Simulation summary

H-doped Σ13 (431)[-111] symmetric tilt grain boundary in fcc Cu (one segregated atom for every 0.98 nm² of boundary) was studied in RPBE (remark: the same calculation in r2SCAN missed its lab check), where its ΔE_seg for the lowest-energy segregation site, bulk Cu interstitial reference (negative = attractive) equals -0.16 eV.